r2SCAN shifted to the HSE06 gap gives monoclinic Hg₂PuF₈ (space group No. 5) an optical absorption edge at 1 μm⁻¹ (direct transitions only) of 3.72 eV, a theoretical absorption onset energy minus bandgap of 0.03 eV, an optical absorption edge at 10 μm⁻¹ (direct transitions only) of 5.29 eV, a direct optical absorption coefficient α at λ = 589 nm of 0.00 per μm and a theoretical maximum power conversion efficiency of a 0.5 μm thick solar cell from direct absorption of 0.5 %.
r2SCAN shifted to the HSE06 gap predicts that tetragonal ZnBeS₂ (space group No. 122) has an optical absorption edge at 1 μm⁻¹ (direct transitions only) of 4.78 eV, a theoretical absorption onset energy minus bandgap of 0.64 eV, an optical absorption edge at 10 μm⁻¹ (direct transitions only) of 5.29 eV, a direct optical absorption coefficient α at λ = 589 nm of 0.00 per μm and a theoretical maximum power conversion efficiency of a 0.5 μm thick solar cell from direct absorption of 0.0 %.